First-principles data

Calculations on orthorhombic PbBe4SSe4 [Imm2, no. 44] with PBEsol yield a density of 5.053 g/cm³, a mean distance to the nearest neighbour of 2.267 Å, a lattice constant a of 3.671 Å, a lattice constant b of 3.713 Å, a lattice constant c of 28.50 Å and a mean distance from the Pb site to its 4 nearest neighbours of 2.854 Å. Calculations on rhombohedral YScGa2N4 [R-3m, no. 166] with PBEsol yield a density of 6.189 g/cm³, a mean distance to the nearest neighbour of 2.205 Å, a lattice constant a of 3.192 Å, a lattice constant c of 30.04 Å and a mean distance from the Ga site to its 6 nearest neighbours of 2.183 Å. Calculations on Mo2SSeTe2 [P-6m2] (P-6m2 order with 14% unlike pairs) with r2SCAN+rVV10 yield a density of 6.920 g/cm³, a mean distance to the nearest neighbour of 2.592 Å, a lattice constant a of 3.384 Å and a lattice constant c of 27.01 Å. Calculations on orthorhombic TaSi [Cmmm, no. 65] with PBEsol yield a density of 11.24 g/cm³, a mean distance to the nearest neighbour of 2.581 Å, a lattice constant a of 3.540 Å, a lattice constant b of 4.643 Å, a lattice constant c of 3.758 Å and a mean distance from the Ta site to its 12 nearest neighbours of 2.829 Å. With PBEsol, we obtain for orthorhombic CaCdB4H16 [Cmm2, no. 35] a density of 1.601 g/cm³, a mean distance to the nearest neighbour of 1.316 Å, a lattice constant a of 8.726 Å, a lattice constant b of 8.897 Å, a lattice constant c of 5.662 Å and a mean distance from the Ca site to its 12 nearest neighbours of 2.427 Å. With PBEsol, we obtain for cubic Li3Na [Fm-3m, no. 225] a density of 0.751 g/cm³, a mean distance to the nearest neighbour of 3.156 Å, a lattice constant a of 7.289 Å and a mean distance from the Na site to its 8 nearest neighbours of 3.156 Å. With r2SCAN, we obtain for rhombohedral InBAs2 [R3m, no. 160] a density of 5.498 g/cm³, a mean distance to the nearest neighbour of 2.231 Å, a lattice constant a of 3.840 Å, a lattice constant c of 19.55 Å and a mean distance from the As site to its first shell of neighbours of 2.241 Å. With PBE, we obtain for orthorhombic ZnAl2Se4 [Ama2, no. 40] a density of 4.143 g/cm³, a mean distance to the nearest neighbour of 2.413 Å, a lattice constant a of 7.957 Å, a lattice constant b of 7.955 Å and a lattice constant c of 11.03 Å. In experiments on ZnAl2Se4 (chalcopyrite type, I-4), the density is 4.37 g/cm³. With PBEsol, we obtain for TiWCo3Al3 [P-4m2] a density of 7.883 g/cm³, a mean distance to the nearest neighbour of 2.565 Å, a lattice constant a of 3.627 Å, a lattice constant c of 7.839 Å and a mean distance from the W site to its 12 nearest neighbours of 2.649 Å. With PBE, we obtain for cubic AlGa3Sb4 [P-43m, no. 215] (-3.6% equibiaxial strain in (110)) a density of 5.237 g/cm³, a mean distance to the nearest neighbour of 2.633 Å, a shortest distance from Sb to its first shell of neighbours of 2.631 Å, a longest distance from Sb to its first shell of neighbours of 2.676 Å and a strain normal to the (110) plane of 2.643 %. With LDA, we obtain for cubic RuAl [P213, no. 198] a density of 7.890 g/cm³, a mean distance to the nearest neighbour of 2.434 Å, a lattice constant a of 4.759 Å and a mean distance from the Al site to its 13 nearest neighbours of 2.731 Å. Measurements on RuAl (CsCl type (B2), Pm-3m) find a density of 7.87 g/cm³ (theoretical density). With PBE, we obtain for rhombohedral Pt4GeSi3 [R3m, no. 160] a density of 12.52 g/cm³, a mean distance to the nearest neighbour of 2.511 Å, a lattice constant a of 7.039 Å, a lattice constant c of 8.692 Å and a mean distance from the Pt site to its 13 nearest neighbours of 2.975 Å. With PBE, we obtain for orthorhombic Co2PtPd3Ni6 [Pmm2, no. 25] a density of 10.86 g/cm³, a mean distance to the nearest neighbour of 2.546 Å, a lattice constant a of 3.664 Å, a lattice constant b of 3.701 Å, a lattice constant c of 11.10 Å and a mean distance from the Co site to its 12 nearest neighbours of 2.584 Å. Calculations on cubic SrPbTi2O6 [Fm-3m, no. 225] (+2% equibiaxial strain in (001)) with PBEsol yield a density of 6.572 g/cm³, a mean distance to the nearest neighbour of 2.125 Å, a shortest distance from O to its first shell of neighbours of 1.931 Å, a longest distance from O to its first shell of neighbours of 1.995 Å and a strain normal to the (001) plane of -1.291 %. With PBE+D3(BJ), we obtain for tetragonal Ti2CS2 [I4/mmm, no. 139] a density of 3.444 g/cm³, a mean distance to the nearest neighbour of 2.227 Å, a lattice constant a of 4.048 Å, a lattice constant c of 10.11 Å and a mean distance from the Ti site to its 2 nearest neighbours of 2.024 Å. Calculations on gamma-TiCu with PBE yield a density of 6.412 g/cm³, a mean distance to the nearest neighbour of 2.605 Å, a lattice constant a of 3.124 Å, a lattice constant c of 5.915 Å and a shortest distance from Cu to another atom of 2.568 Å. In experiments on TiCu (P4/nmm), a = 3.108 Å (B11). In experiments on TiCu (amorphous), the density is 6.25 g/cm³.